Calculated properties

At the r2SCAN level, SrCu (space group Pnma, #62) shows a lightness (L*) of 83, an a* of -1, a CIELAB b* of 13 and a C* (CIELAB color) of 13.